At the r²SCAN level, Ge3SnTe4 (I-42m) (remark: doubtful: it relaxed to a cell whose proportions differ from the given one's by over 8%) shows a volume of 32 Å³ per atom.
At the GFN1-xTB (tight binding) level, Sn4SiGe5 (R3m) (at 0.5 GPa) shows a volume of 27 Å³ per atom.
According to r²SCAN, Ca3Ag2Cu (Cmmm) has a volume of 24 Å³ per atom.
At the SevenNet-0+D3(BJ) (machine-learned potential) level, Mg4ZnCdO6 (C2/m) shows a volume of 10 Å³ per atom.
At the r2SCAN+D3(BJ) level, YLuPBiO8 (I-4m2) shows a volume of 13 Å³ per atom.
According to r²SCAN, Zn5SSe4 (I4/mmm) has a volume of 18 Å³ per atom.
At the HSE06 level, Y6Zn3Al2Ga (Immm) shows a volume of 23 Å³ per atom.
According to LDA, InGeSbTe3 (P3m1) has a volume of 29 Å³ per atom.
According to PBEsol+D3(BJ), CdPSeS2 (C2/m) has a volume of 21 Å³ per atom.
According to r²SCAN, Ca2AuO2Br (R-3m) (-3% biaxial strain in the (0001) plane) has a volume of 19 Å³ per atom.
According to MACE-MPA-0 (machine-learned potential), BaSrMgAs2 (Cmc2_1) has a volume of 31 Å³ per atom.
According to SG4, In2Ga2AsSb3 (Pmm2) (+2% biaxial strain in the (100) plane) has a volume of 31 Å³ per atom.